monoclinic HfO2 [P21/c], Sn on Hf's site next to Ta on Hf's site / DFT-HSE06 / complex binding energy (Fermi level at the host's own trapped hole's level, energy cost of separating the pair): 0.05 eV / complex binding energy (E_F at midgap, energy cost of separating the pair): 0.10 eV / complex binding energy (neutral pair from neutral constituents, energy cost of separating the pair): 0.12 eV